Computed values

formula, symmetry, case, method, remark, result
amorphous MoO3 with 4.1 OH per nm² (a model of molybdenum's native oxide), -, "inhibitor layer of trimethoxy(propyl)silane (bound by Si(nPr)(OMe)3 → SiC5H13O2* + CH3O*), 1.46 nm² cell", HSE06-D3(BJ)//r²SCAN+rVV10, r2SCAN+rVV10 missed its lab check on layers' densities and losses; not fully relaxed; one patch of a glass that a learned potential made; the reference surface relaxed to a lower form, "saturation coverage, until sites run out or further molecules gain over 0.5 eV less than the first 1.4 molecules per nm²"
InGaZnO4 (indium gallium zinc oxide), P2/m, "Al_Zn–O_i pair, Ga and Zn ordered in rows, charge +1, C1 symmetry, local vibrational mode: the 3rd highest of 4", DFT (r2SCAN), may lie within the host's longitudinal optical band, normalized kinetic energy distribution (KED) weight of the O atom contributing most to the mode out of 3 nearby 0.17; fraction of the mode's kinetic energy on a nearby O atom (2nd largest contribution among 3 such atoms) 0.16; KE(defect O)/KE(mode) 0.14; fraction of the mode's kinetic energy on one O atom 1.82 Å from the defect Al atom 0.10; fraction of the mode's kinetic energy on one O atom 1.83 Å from the defect Al atom 0.10; mode kinetic energy fraction on the 3rd-largest contributor of 3 nearby O atoms 0.07
the reaction TiBr4* + Si* → TiBr3* + SiBr* on Si-terminated TiSi(210) (axes b < c < a), -, -, harmonic transition-state theory on RPBE//rev-vdW-DF2, -, "log10 of the forward reaction rate per site in s⁻¹ at unit coverages and 200 °C 7.8; log10 of the forward reaction rate per site in s⁻¹ at unit coverages and 300 °C 8.5; log10 of the forward reaction rate per site in s⁻¹ at unit coverages and 400 °C 9.1; log10 of the reverse rate constant in s⁻¹ at 300 °C, per site at unit coverages 6.2"
gaseous Rh(acac)(CO), -, name: (acetylacetonato)(carbonyl)rhodium, B2GP-PLYP-D3(BJ)//ωB97X-D3(BJ), not checked against measurements, vertical ionisation energy (VIE) 7.82 eV; adiabatic ionization potential 7.68 eV; electron affinity (vertical) 1.34 eV; adiabatic electron affinity (EA_a) 1.78 eV; VDE of the anion 2.56 eV
amorphous InGaZnO_x (In/Ga/Zn molar ratio 3/1/1), -, "In atom (bonded to 5 O; 3.63 Å from the defect) at an O vacancy (charge +2; the missing O was bonded to 3 In; nearest metals In at 2.2 Å, In at 2.2 Å, In at 2.7 Å, In at 3.4 Å and In at 3.6 Å)", DFT (r2SCAN), "not checked against measurements; a learned potential made the glass; includes a lasting rearrangement of the glass; without the cell's charged background, about 0.2 eV higher per unit of positive charge; with the core hole its sign may differ", In 1s XPS binding energy shift (initial-state approximation) referenced to the mean of all In sites in the defect-free film 0.21 eV; initial-state In 1s core-level binding energy shift relative to the same atom in the defect-free structure 0.03 eV
an adlayer of CHC on Al/Rh-terminated RhAl(110), -, 1.01 nm² cell, r²SCAN+rVV10//rev-vdW-DF2, not checked against measurements; the surface itself rearranges; lies above a mixture of thinner and denser layers in rev-vdW-DF2, "E_form per adsorbate (mean, 9.9 nm⁻², reference states CH4(g), H2(g)) 4.46 eV"
acetylacetonate dissociation into CH3C(O)CC(CH3)O and H on the Al/Ni-terminated (110) surface of NiAl, -, acac: acetylacetonate, optB88-vdW//rev-vdW-DF2, not checked against measurements, reaction energy at infinite separation of the adsorbed species 0.07 eV
dissociation of adsorbed CH3C(CH2)(CH3)N into adsorbed CH3C(CH3)N and CH2 on the Si-terminated Mo3Si(110) surface, -, -, RPBE//rev-vdW-DF2, -, activation energy (E_a) relative to the adsorbed reactant state 1.41 eV